- Sn_Ga + F near the interface of amorphous HfO2 on amorphous InGaZnO4, 1.1 Å from interface 1 on the amorphous InGaZnO4 side: r2SCAN (remark: one site in one model; shallow levels aren't counted; the passivant doesn't stay bonded at the defect; includes a wider rearrangement of the stack) stable charge with the Fermi level at the VBM of amorphous InGaZnO4 2 e, stable charge with the Fermi level at the CBM of amorphous InGaZnO4 0.00 e
- C-on-O substitutional defect near the amorphous SiO2/amorphous InGaZnO4 heterointerface, 6.4 Å from interface 2 on the amorphous InGaZnO4 side: HISS (remark: one site in one model; shallow levels aren't counted; includes a wider rearrangement of the stack; its depth differs with its charge) stable charge with the Fermi level at the VBM of amorphous InGaZnO4 6 e, stable charge with the Fermi level at the CBM of amorphous InGaZnO4 4 e